| Formula | Symmetry | Case | Theory | Remark | Result | experiment |
|---|---|---|---|---|---|---|
| LiTlAs2O6 | P-3, trigonal | - | r²SCAN+rVV10 | - | net spin moment 0.0 μB/atom | - |
| MoMn3B4 | Pm, monoclinic | - | PBE | - | net spin moment 0.8 μB/atom | - |
| Ni3GeAs5 | Pmn21, orthorhombic | - | r2SCAN | - | volume per atom 16 Å³/atom | - |
| ScFeP | Pnma, orthorhombic | - | r2SCAN | - | largest local moment 2.44 μ_B; saturation magnetic polarisation J_s 0.54 T; Fermi-level spin polarization magnitude 69 %; magnetic energy difference ΔE = E_other − E_FM (lowest-energy other order) 48 meV per magnetic atom | - |
| Cs9Ni8O17 | P1, triclinic | - | r²SCAN+U | the magnetic order is undecided | net spin moment 0.2 μB/atom | - |
| BaCaFe4O8 | P-31m | - | PBE | - | formation energy -1.9 eV atom⁻¹ | - |
| Cu3NiS4 | P-43m, cubic | spin-unpolarized | r2SCAN | - | volume per atom 19 Å³/atom | - |
| PrCuBi2 | P4/nmm, tetragonal | - | r2SCAN | - | formation energy -0.6 eV atom⁻¹ | - |
| Sr3Ir4Sn4 | I-43m | - | r2SCAN | - | formation energy -0.6 eV atom⁻¹ | - |
| samaria (Sm2O3) | Ia-3, cubic | - | HSE06 | 4f levels left out | calculated direct gap E_g^dir 5.32 eV | band gap 5.0 eV (cubic) |
| CsAuS | Cmcm, orthorhombic | - | HSE06 | - | calculated band gap 2.8 eV | - |
| RbCaCl2F | P4/mmm, tetragonal | - | HSE06 | - | calculated band gap 6.8 eV | - |
| CaBr2 | C2/c | - | r²SCAN, of the electrons alone | - | refraction index 1.678; birefringence δ 0.058 | - |
| K2FeIO6 | R3, rhombohedral | - | r2SCAN | - | mass density 4.01 g/cm³; cohesive energy per atom 3.70 eV atom⁻¹ | - |
| Ra2MgS3 | Pnma | - | r²SCANh | - | volume per atom 30 Å³/atom | - |
| potassium pyrocarbonate (K2C2O5) | C2, monoclinic | - | r²SCANh | - | volume per atom 14 Å³/atom | - |